Calculated properties

We ran DFT (r2SCAN) on Mg2Au5Zn [No. 55] and found that its calculated band gap with spin-orbit coupling is 0.00 eV.